{"compound": "tetragonal EuCr2As2", "space_group": "I4/mmm", "method": "r²SCAN", "bulk modulus [GPa]": 62}
{"compound": "orthorhombic Cs2RbNpO5", "space_group": "Cmcm", "system": "pair: Cs Rb", "method": "PET-OMATPES, in a cluster expansion on structures that the potential relaxed and DFT didn't", "disordering temperature by a learned potential's cluster expansion [K]": 66, "temperature of full disorder by a learned potential's cluster expansion [K]": 239, "share of antisites at 1000 K by a learned potential's cluster expansion [%]": 65.3, "ordering energy by a learned potential's cluster expansion [meV per atom]": 1}